Calculated properties

crystal  system  method  minimum adsorbate–surface O–Rh distance [Å]  largest O-C bond length inside the adsorbate [Å]  d_C–H of the adsorbed species [Å]
HCOO* on Rh(111) with C5H5 preadsorbed at 1.9 nm⁻²  simulation cell of 1.57 nm² in the surface plane  rev-vdW-DF2  2.13  1.27  1.11